Q: What does DFT (PBEsol) give for intermetallic Ba4Zn2Al (space group R-3m) (remark: without LO-TO splitting)?
A: The highest zone-center phonon is 169 cm⁻¹.